Computed values

* Ba3SrY8Cu4O20 (Pm): r2SCAN electron density-of-states effective mass 6.5 m_0, effective density of states in the conduction band at 300 K 4.2e+20 per cm³, energy separation to the next conduction band of the same spin 0.00 eV, energy separation to the opposite-spin conduction band minimum 0.07 eV, effective mass (holes) 4.6 m_0, mdh* 5.8 m_0
* Ag2MnCl4 (I-42m): r2SCAN+U+rVV10 electron density-of-states effective mass 0.40 m_0, effective density of states in the conduction band at 300 K 6.5e+18 per cm³, energy separation to the next conduction band of the same spin 1.45 eV, effective mass (holes) 3.6 m_0, mdh* 4.9 m_0, valence-band effective DOS at 300 K 2.7e+20 per cm³